r²SCAN+rVV10 run on AgZr4InC2 in P-6m2 finished: N(E) within ~0.2 eV of EF = 0.607 states/eV per atom
HSE06 hybrid DFT run on LuCu4In in F-43m, +1.2% biaxial strain in the (001) plane finished: N(E) within ~0.2 eV of EF = 0.092 states/eV per atom, strain energy per atom = 2.301 meV/atom, average in-plane stress (tensile positive) = 2.015 GPa
r2SCAN meta-GGA run on Hf2Si in I4/mcm, +1.2% biaxial strain in the (001) plane finished: calculated bandgap = 0.00 eV
PET-OMat-S (machine-learned potential) run on VNi2Si2 in P4/mbm finished: volume = 11.7 Å^3/atom
r2SCAN meta-GGA run on Bi3GaO in Pm-3m, no. 221 finished: lattice parameter a = 4.966 angstrom, D_calc = 9.662 g/cm^3, average nearest-neighbor distance = 2.689 angstrom
MS-B86bl run on Zr3VC2N2 in R-3m, no. 166 (remark: not the ground state; doubtful) finished: N(E) within ~0.2 eV of EF = 0.358 states/eV per atom
SOGGA run on MgCuZn3O5 in Imm2, no. 44 finished: N(E) within ~0.2 eV of EF = 0.290 states/eV per atom, spin polarization P close to the Fermi level = -75.92 %, maximum site-projected spin moment = 0.579 Bohr magnetons
PET-OMAD-S (machine-learned potential) run on CdZn5STe4Se in Cm, no. 8 finished: transverse elastic wave velocity in the polycrystal = 2.041 km s⁻¹, elastic-constant Debye temperature TD = 228.2 K